Within PET-MAD-S 1.6 (machine-learned potential), Au₂Cu₃ (space group I4/mmm, #139) is found to have an elastic modulus C11 of 128.9 GPa, an elastic modulus C12 of 141.9 GPa, an elastic modulus C13 of 133.0 GPa, an elastic modulus C33 of 179.5 GPa and an elastic modulus C44 of 70.22 GPa. Within SCAN, Li₂SrGeSe₄ (space group I-42m, #121) (at 0.5 GPa) is found to have an atomic volume of 24 Å^3/atom. CdZn₄Se₄Te (space group R3m, #160) (+1% biaxial strain in the (0001) plane) was studied in HSE06 hybrid DFT, where its calculated E_g^dir equals 0.750 eV, its ΔE vs. the undeformed cell equals 1.445 meV atom⁻¹ and its mean biaxial stress (tension positive) equals 1.049 GPa. Sc₂CuO₄ (space group I4/mmm, #139) was studied in MACE-MPA-0 (machine-learned potential), where its incompressibility equals 144 GPa. Sr₄Sn₃Si (space group Pmm2, #25) (on the lattice of Sr4Ga3Si) was studied in optPBE-vdW, where its DOS within ~0.2 eV of E_F equals 0.459 states/eV per atom. Within DFT (PBEsol), double perovskite Ca₃WO₆ (+2.4% uniaxial strain along [100]) is found to have a calculated E_g^dir of 3.307 eV. LiZrCoSi (space group F-43m, #216) (on the lattice of LiZrIrSi) was studied in HSEsol, where its calculated E_g^dir equals 2.278 eV, its harmonic average of the effective mass of holes over crystal directions equals 1.054 m_e and its maximum site-projected spin moment equals 0.000 μB. Within DFT (PBEsol), CdSc₄Sb₄Se (space group R3m, #160) is found to have an electron effective mass m* of 0.36 m_e.